Calculated properties

W_Ga near the a-SiO2/a-InGaZnO4 interface (depth in a-InGaZnO4 = 0.3 Å, relative to interface 1) was studied in r²SCAN (remark: one site in one model; the glass itself may hold the carrier), where its defect level (+3/+2) above EV of a-InGaZnO4 equals 1.13 eV.